Calculated properties

r2SCAN gives substitutional Al adjacent to substitutional B (Al_Si–B_Si) in Si (elemental silicon) (charge -1, C3v symmetry, local vibrational mode: the only one, 2-fold degenerate) (remark: a nearby empty level may soften the modes too much) a harmonic wavenumber of 643 cm-1, a harmonic wavenumber (64-site cell, one k-point) of 627 cm-1 and a harmonic wavenumber (¹⁰B in place of ¹¹B at the defect's B) of 668 cm-1.
r2SCAN+rVV10 predicts that the band of the Hf-N stretch of N bonded to two C and Hf (mixed with the skeletal bend at N bonded to two C and Hf; the lower in wavenumber of 2 such; 2 modes per cell) at the reacting site before the step O-H* + O-Hf(NEtMe)3* → (O)2Hf(NEtMe)2* + HNEtMe (earlier: Hf(NEtMe)4 binds at O-H and loses NEtMe as HNEtMe) on amorphous SiO2 with 4.1 OH per nm² (1.5 nm² cell) (remark: such values missed their lab check in r2SCAN+rVV10; one small patch, and a learned potential made the glass) has a harmonic wavenumber (intensity-weighted mean) of 515 cm-1 and a harmonic wavenumber with D in place of H of 464 cm-1.